With hybrid DFT (HSE06), we obtain for Mg substituting for Si in Ni3Si (Pm-3m) (1 in 8) (remark: doubtful: it includes the strain energy of another functional's geometry) a substitutional energy of 1.88 eV.

Calculations on a N substitutional on C (N_{C}) in MgZr3C2 (P63/mmc, No. 194) (1/12 substitution) with r²SCAN+D3(BJ) yield a substitutional energy of -2.00 eV.

With DFT (r2SCAN), we obtain for Sb substituting for As (site 3 of 4) in In2Al5P3As4 (R3m) (1 in 12) a substitutional energy of 0.80 eV.

With PET-MAD-S 1.6 (machine-learned potential), we obtain for a Cl substitutional on Te (Cl_{Te}) in Zr2N2Te (P63/mmc, No. 194) (1/6 substitution) a substitutional energy of -1.70 eV.

Calculations on a Hf substitutional on Gd (Hf_{Gd}) in Gd2Ti2O7 pyrochlore (1/8 substitution) with DFT (r2SCAN) yield a substitutional energy of 1.23 eV.

With hybrid DFT (HSE06), we obtain for Co substituting for Ni in ZrNi4In (F-43m) (1 in 16) (remark: doubtful: it includes the strain energy of another functional's geometry) a substitutional energy of 0.90 eV.

With hybrid DFT (HSE06), we obtain for a Sc substitutional on Hf (Sc_{Hf}) in polar orthorhombic HfO2 (Pca21, No. 29) (1/8 substitution) (remark: doubtful: it includes the strain energy of another functional's geometry) a substitutional energy of 3.21 eV.

With DFT-PBEsol, we obtain for a Zn substitutional on Mg (Zn_{Mg}) in MgCuSnS4 (Imma, No. 74) (1/4 substitution) a substitutional energy of 1.51 eV.

With DFT (r2SCAN), we obtain for Se substituting for As in FrRb2Ag3As2 (R-3m) (1 in 8) (remark: doubtful) a substitutional energy of -0.14 eV.

Calculations on a Li substitutional on Si (Li_{Si}) (site 3 of 5) in 15R-SiC (1/35 substitution) with SevenNet-0+D3(BJ) (machine-learned potential) yield a substitutional energy of 4.07 eV.

With PET-MAD-S 1.6 (machine-learned potential), we obtain for a Cd substitutional on Ga (Cd_{Ga}) (16-fold site) in Y7Ga3N2 (P2/m, No. 10) (1/6 substitution) a substitutional energy of 0.00 eV.

With PET-MAD-S 1.6 (machine-learned potential), we obtain for a Ge substitutional on Sn (Ge_{Sn}) in HfZrSn (P4/nmm, No. 129) (1/8 substitution) a substitutional energy of -0.51 eV.

With PET-OMat-S (machine-learned potential), we obtain for an Y substitutional on Ca (Y_{Ca}) in CaScNi2Al4 (Amm2, No. 38) (1/4 substitution) a substitutional energy of -0.81 eV.

Calculations on Hf substituting for W in wolframite-type MgWO4 (P2/c) (1 in 8) with r²SCAN+D3(BJ) (remark: doubtful: it includes the strain energy of another functional's geometry) yield a substitutional energy of 1.42 eV.

Calculations on Te substituting for S (site 4 of 4) in AgS2 (Cc) (1 in 24) with SevenNet-l3i5 (machine-learned potential) yield a substitutional energy of -0.06 eV.

Calculations on a Nb substitutional on Ga (Nb_{Ga}) in MAX-phase Ti2GaN (1/8 substitution) with DFT-PBEsol yield a substitutional energy of 1.54 eV.

Calculations on Mo substituting for In in CuAu-ordered CuInS2 (P-4m2) (1 in 8) with r²SCAN+D3(BJ)-ATM (remark: doubtful: it includes the strain energy of another functional's geometry) yield a substitutional energy of 1.66 eV.

Calculations on a Zn substitutional on Pd (Zn_{Pd}) (next to 8 Zr) in HfZr3Pd2 (P4mm, No. 99) (1/8 substitution) with DFT (r2SCAN) yield a substitutional energy of 0.98 eV.

With DFT-PBEsol, we obtain for Pb on a lattice site (Pb_{Si}) in Si-III (1/64 substitution) a substitutional energy of 1.20 eV.

Calculations on a Ti substitutional on W (Ti_{W}) in Ba2WO5 (Pnma, No. 62) (1/4 substitution) with hybrid DFT (HSE06) (remark: doubtful: it includes the strain energy of another functional's geometry) yield a substitutional energy of 1.82 eV.

With PBEsol+D3(BJ), we obtain for a S substitutional on O (S_{O}) (3-fold site) in LiAlSi2O6 (C222, No. 21) (1/18 substitution) (remark: doubtful: it includes the strain energy of another functional's geometry) a substitutional energy of 3.80 eV.

With DFT-PBEsol, we obtain for a Bi substitutional on Sn (Bi_{Sn}) in UAu2Sn (R-3m, No. 166) (1/8 substitution) a substitutional energy of 0.54 eV.

With AM05, we obtain for an As substitutional on Se (As_{Se}) (site 4 of 6) in TeSe3O (P1, No. 1) (1/18 substitution) (remark: doubtful: it includes the strain energy of another functional's geometry) a substitutional energy of 1.10 eV.

Calculations on Mo substituting for Zr in ZrSe3 (P21/m) (1 in 12) with DFT (LDA) (remark: doubtful: it includes the strain energy of another functional's geometry) yield a substitutional energy of 3.10 eV.

Calculations on a Na substitutional on Rb (Na_{Rb}) (9-fold site) in RbBr4 (P1, No. 1) (1/6 substitution) with DFT (r2SCAN) yield a substitutional energy of 0.90 eV.

With DFT (LDA), we obtain for a Zr substitutional on Ti (Zr_{Ti}) in TiAlN (I-4m2, No. 119) (1/10 substitution) (remark: doubtful: it includes the strain energy of another functional's geometry) a substitutional energy of 0.38 eV.

Calculations on a Mg substitutional on Lu (Mg_{Lu}) (site 2 of 2) in Lu2ZnO4 (C2/m, No. 12) (1/8 substitution) with MACE-MPA-0 (machine-learned potential) yield a substitutional energy of 4.39 eV.

With SG4, we obtain for a Si substitutional on Sb (Si_{Sb}) (7-fold site) in Ba2SrSn2Sb4 (C2/m, No. 12) (1/16 substitution) (remark: doubtful: it includes the strain energy of another functional's geometry) a substitutional energy of 0.53 eV.

Calculations on a Se substitutional on O (Se_{O}) in Ra2YOsO6 (Fm-3m, No. 225) (1/18 substitution) with DFT (r2SCAN) (remark: not the ground state) yield a substitutional energy of 4.76 eV.

Calculations on a Sn substitutional on Ga (Sn_{Ga}) in Ta2GaC MAX phase (P63/mmc, No. 194) (1/8 substitution) with PET-OMat-S (machine-learned potential) yield a substitutional energy of 0.67 eV.

With PET-OMat-S (machine-learned potential), we obtain for a Hg substitutional on Cd (Hg_{Cd}) in hexagonal CdTe (1/18 substitution) a substitutional energy of 0.63 eV.

With DFT (r2SCAN), we obtain for a Sb substitutional on Ge (Sb_{Ge}) (site 1 of 4) in LaYNi2Ge4 (C2, No. 5) (1/16 substitution) a substitutional energy of 0.39 eV.